Simulation summary

Task: estimate the HSE06 + spin-orbit coupling result for holes in BiRhO3 (Pnma).
Answer: thermoelectric power at 600 K and a carrier density of 1e+18 cm⁻³ 757 μV/K, thermoelectric power at 600 K and a carrier density of 1e+19 cm⁻³ 559 μV/K, thermoelectric power at 600 K and a carrier density of 1e+20 cm⁻³ 361 μV/K and thermoelectric power at 600 K and a carrier density of 1e+21 cm⁻³ 168 μV/K

Task: estimate the r²SCAN + spin-orbit coupling result for holes in tetragonal Pd$_{5}$GaAs (P4/mmm, tetragonal) (remark: The undoped crystal's own electrons and holes change the coefficient by 10 μV/K or more up to 10²⁰ per cm³ at 300 K, up to 10²¹ at 600 K and up to 10²¹ at 900 K, and the second set's often at heavier doping and lower temperature too. Those values hang on the overlap, and on giving electrons and holes the same relaxation time. r2SCAN can close a real gap).
Answer: thermoelectric power at 600 K and a carrier density of 1e+18 cm⁻³ 6 μV/K, thermoelectric power at 600 K and a carrier density of 1e+19 cm⁻³ 6 μV/K, thermoelectric power at 600 K and a carrier density of 1e+20 cm⁻³ 7 μV/K and thermoelectric power at 600 K and a carrier density of 1e+21 cm⁻³ 15 μV/K

Q: What does HSE06 + spin-orbit coupling give for holes in monoclinic yttrium orthosilicate (P2$_{1}$/c, monoclinic)?
A: The thermoelectric power at 600 K and a carrier density of 1e+18 cm⁻³ is 752 μV/K, the thermoelectric power at 600 K and a carrier density of 1e+19 cm⁻³ is 554 μV/K, the thermoelectric power at 600 K and a carrier density of 1e+20 cm⁻³ is 355 μV/K and the thermoelectric power at 600 K and a carrier density of 1e+21 cm⁻³ is 155 μV/K.

Task: estimate the r²SCAN + spin-orbit coupling result for holes in orthorhombic strontium hexafluorozirconate (Cmme, orthorhombic).
Answer: thermoelectric power at 600 K and a carrier density of 1e+18 cm⁻³ 800 μV/K, thermoelectric power at 600 K and a carrier density of 1e+19 cm⁻³ 602 μV/K, thermoelectric power at 600 K and a carrier density of 1e+20 cm⁻³ 404 μV/K and thermoelectric power at 600 K and a carrier density of 1e+21 cm⁻³ 213 μV/K

Task: estimate the r²SCAN + spin-orbit coupling result for electrons in monoclinic SrAg$_{2}$MgF$_{6}$ (P2$_{1}$/c, monoclinic).
Answer: thermoelectric power at 600 K and a carrier density of 1e+18 cm⁻³ -499 μV/K, thermoelectric power at 600 K and a carrier density of 1e+19 cm⁻³ -303 μV/K and thermoelectric power at 600 K and a carrier density of 1e+20 cm⁻³ -128 μV/K

Q: What does HSE06 + spin-orbit coupling give for electrons in triclinic C$_{20}$H$_{12}$FeN$_{8}$Pd (P$\bar{1}$, triclinic) (remark: The electrons are so heavy that they may hop rather than move in bands, which the calculation assumes)?
A: The thermoelectric power at 600 K and a carrier density of 1e+18 cm⁻³ is -735 μV/K, the thermoelectric power at 600 K and a carrier density of 1e+19 cm⁻³ is -536 μV/K, the thermoelectric power at 600 K and a carrier density of 1e+20 cm⁻³ is -336 μV/K and the thermoelectric power at 600 K and a carrier density of 1e+21 cm⁻³ is -120 μV/K.

Q: What does r²SCAN + spin-orbit coupling give for electrons in rhombohedral LaInPO (R$\bar{3}$m, rhombohedral)?
A: The thermoelectric power at 600 K and a carrier density of 1e+18 cm⁻³ is -718 μV/K, the thermoelectric power at 600 K and a carrier density of 1e+19 cm⁻³ is -520 μV/K, the thermoelectric power at 600 K and a carrier density of 1e+20 cm⁻³ is -322 μV/K and the thermoelectric power at 600 K and a carrier density of 1e+21 cm⁻³ is -140 μV/K.

Task: estimate the r²SCAN + spin-orbit coupling result for electrons in orthorhombic CsAuS (Cmcm, orthorhombic).
Answer: thermoelectric power at 600 K and a carrier density of 1e+18 cm⁻³ -537 μV/K, thermoelectric power at 600 K and a carrier density of 1e+19 cm⁻³ -340 μV/K, thermoelectric power at 600 K and a carrier density of 1e+20 cm⁻³ -156 μV/K and thermoelectric power at 600 K and a carrier density of 1e+21 cm⁻³ -71 μV/K